DFT results

Formula  Space group  Case  Functional  Remark  Result  experiment
monoclinic VLiOF₃  P2₁  -  r²SCAN+U  -  mean sound velocity (Debye average) 3.34 km/s; highest acoustic velocity v_max over all propagation directions 6.54 km/s; lowest elastic wave velocity along any direction 2.14 km/s; polycrystalline specific acoustic impedance ρv_L 16.3 MRayl; amorphous limit of the lattice thermal conductivity at 300 K from the Cahill model 1.09 W m⁻¹ K⁻¹  -
B11 AuTi  P4/nmm  (110) surface plane  r2SCAN meta-GGA  -  work function φ 4.6 eV  -
LaHBr2  P63/mmc  -  AMSET without the carriers' screening of phonons (r²SCAN's bands fitted to HSE06's, with spin-orbit coupling)  -  AMSET-calculated electron mobility μe at 600 K 4 cm2/V·s; peak n-type thermoelectric power factor S²σ at 600 K from AMSET 2.8 μW/(cm K²); AMSET thermopower at n = 10¹⁹ cm⁻³ and T = 600 K -365 μV/K; maximum figure of merit zT under electron doping at 600 K using an assumed lattice thermal conductivity 0.12; second-best-axis μn at 600 K computed with AMSET 6 cm2/V·s; 1/τ_POP (electrons, pure crystal, 600 K) 377.0 per ps  -
rhombohedral Ti₅Zn₂N₃  R3̄m  (011̄8) surface plane  r2SCAN meta-GGA  -  γ_surf 2.0 J m-2  -
hexagonal RuScGe  P6̄2m  -  r²SCAN, for the best-conducting or the mean polarisation  above a zero of ε1 at 0.63 eV that is too damped to count  first plasmon energy Ep (best-conducting or mean polarisation) 19.10 eV  -
orthorhombic Ru₂Si  Pnma  -  optB86b-vdW  -  ρ 9.73 g/cm3; formation energy with respect to competing phases 39 meV/atom; electronic DOS g(EF) 0.77 per eV per atom  density 9.749 g/cm³ (X-ray)
Ta3AlB8  P6/mmm  -  r2SCAN meta-GGA  -  calculated electronic band gap 0.0 eV  -
tetragonal AgCu₃  P4/nmm  -  r2SCAN meta-GGA  -  ρ 9.59 g/cm3; formation energy with respect to competing phases 57 meV/atom; E_coh per atom 3.58 eV atom⁻¹; electronic DOS g(EF) 0.29 per eV per atom  -